First-principles data

cubic AlSb in F4̄3m, #216, intrinsic Frank partial, b = 1/3⟨111⟩, line direction ⟨110⟩, stacking fault on (111), lowest-energy core structure found, dislocation dipole array with core separation 18 Å; DFT-r2SCAN (remark: not checked against measurements); minimum Al-Sb bond length at the Al core 2.61 Å; maximum Al–Sb bond length at the Al core 2.80 Å; shortest Al-Al bond length at the Al core 2.57 Å; max. Al-Al bond length, Al core 2.63 Å